At the r²SCAN ΔSCF on r²SCAN+rVV10 geometries level, a surface Si atom (bonded to 3 Si, and to F of the adsorbate; 5.4 Å below the adsorbate-free surface's top heavy atom) beside reacted F2 (split into 2 × F (on Si)) on Si(111):Cl with a single Cl on every topmost Si atom (coverage 0.87 per nm²) (remark: other products may be lower) shows a Si 2p3/2 core ionization energy (relative to the vacuum level of the surface with no adsorbate, calibrated using one experimental peak) of 106.24 eV, a Si 2p3/2 binding energy shift relative to the substrate peak of 1.17 eV, an initial-state Si 2p3/2 chemical shift referenced to the substrate signal of 0.83 eV and a screening component of the substrate-referenced silicon 2p3/2 binding-energy shift of 0.34 eV.